Simulation summary

PBEsol0 gives FeGaI6 in Cm (at p = 2 GPa) a net moment of 0.6 μB per atom.